Simulation summary

We ran transition-state theory on ωB97M-V//r²SCAN+rVV10 on the reaction O-H* + MoO2Cl2 → O-MoO2Cl* + HCl at a full inhibitor layer of 1,2,4-triazole (bound by triazole + OH* → C2H2N3* + H2O; 3.4 per nm²) on amorphous SiO2 with 4.1 OH per nm² (1.45 nm² cell, gas at 10 Pa) (remark: not checked against measurements; one patch of a glass that a learned potential made; the slab has a lower form; with estimated vibrations) and found that its log10 of the forward rate constant from the adsorbed state (s⁻¹) at 400 °C is -5.3.

We ran a collision-limit estimate on CCSD(T)//PBE0-D3(BJ) on the gas-phase reaction AlH2 → AlH + H (remark: not checked against measurements) and found that its upper-bound log10 k(p→∞) at 200 °C, with k in s⁻¹ is -6.8, its upper-bound log10 k(p→∞) at 300 °C, with k in s⁻¹ is -2.9 and its upper-bound log10 k(p→∞) at 400 °C, with k in s⁻¹ is -0.2.

We ran r²SCAN+rVV10 on Ga,F-codoped monoclinic ZrO2 (P21/c) with Ga on 12.5% of cation sites and F on 6.25% of anion sites (stress-free, one quasi-random Zr28Ga4O60F4 cell) and found that its mean qB(Ga) is 2.02 e, its mean qB(Zr) is 2.69 e, its mean qB(O) is -1.34 e and its mean qB(F) is -0.79 e.

We ran LAK + defect scattering theory on the point defect Si(Al) in aluminum (Al) (Fm-3m) and found that its residual resistivity increase per at.% of defects, dilute limit is 0.719 μΩ cm per at.%.

We ran PBEsol on the point defect Hf(Ge) in diamond-cubic germanium (Fd-3m) (neutral, Hf relaxed off the site, like an interstitial beside a vacancy) (remark: rough, as its electronic state depends on the k-points) and found that its Hf–Ge distance for the 3 nearest Ge atoms among the neighbors of Hf and of its initial site is 2.65 Å, its interatomic distance between Hf and the 4th through 6th closest of the germanium atoms adjacent to it or to its unrelaxed position is 2.67 Å, its interatomic distance between Hf and the 7th through 9th closest of the germanium atoms adjacent to it or to its unrelaxed position is 2.98 Å and its d(Hf–Ge) for the 10th closest Ge atom among the neighbours of Hf and of its initial site is 4.29 Å.

When an isolated pair of neutral Nb and Lu atoms (lowest electronic state found) is calculated with scalar-relativistic r²SCAN, the excitation energy from the lowest to the next electron configuration found at 1.4 Å is 0.16 eV, the excitation energy from the lowest to the next electron configuration found at 1.5 Å is 0.50 eV, the excitation energy from the lowest to the next electron configuration found at 1.6 Å is 0.51 eV, the excitation energy from the lowest to the next electron configuration found at 1.8 Å is 0.28 eV, the excitation energy from the lowest to the next electron configuration found at 2 Å is 0.21 eV and the excitation energy from the lowest to the next electron configuration found at 2.2 Å is 0.03 eV.

We ran a mean-field microkinetic model on optB88-vdW//rev-vdW-DF2 (worse than guessing on published processes) on Ru thermal ALD on Ru(0001) with Ru(acac)2(CO)2 as precursor and Al(CH3)3 as co-reactant (doses: 10 Pa for 2 s then 100 Pa for 10 s, with 5 s purges, acac: acetylacetonate) (remark: this model missed its lab check; the model has no sink for the precursor's carbon, so any that stays limits growth; the cycles deposit an excess of the co-reactant's metal, with solid C favoured; the co-reactant alone keeps depositing its own metal) and found that its net Ru loading per cycle at T = 400 °C is 0.00 atoms/nm².

When the removal of one surface atom as H2O(g) on initially bare a-HfO2 with 2.5 HF adsorbed per nm² (1.20 nm² cell) is calculated with HSE06//r²SCAN+rVV10 (remark: not checked against measurements; a rebuilt layer, which a real surface needn't reach; an upper bound; one patch of a glass that a learned potential made), the energy of removal at the most favourable site found, using surface ligands where any are needed is 2.05 eV.